First-principles data

formula & space group & functional & result \\
\hline
Fe3BO6 & Pnma & r2SCAN+U & elastic constant (C44) 107 GPa; elastic constant (C55) 85.5 GPa; elastic constant (C66) 86.5 GPa \\
K3Co(CN)6 & P21/c & DFT (r2SCAN) & elastic constant (C11) 24.0 GPa; elastic constant (C12) 15.9 GPa; elastic constant (C13) 12.7 GPa; elastic constant (C22) 30.7 GPa; elastic constant (C23) 13.1 GPa; elastic constant (C33) 38.9 GPa \\
monoclinic SrHfF$_{6}$ & #14 & DFT (r2SCAN) & elastic constant (C44) 16.3 GPa; elastic constant (C55) 17.4 GPa; elastic constant (C66) 33.9 GPa; elastic constant (C15) 3.2 GPa; elastic constant (C25) 1.7 GPa; elastic constant (C35) 13.3 GPa \\
Ni3Ge4 & C2/m & DFT (r2SCAN) & elastic constant (C11) 232 GPa; elastic constant (C12) 103 GPa; elastic constant (C13) 95.5 GPa; elastic constant (C22) 206 GPa; elastic constant (C23) 113 GPa; elastic constant (C33) 230 GPa \\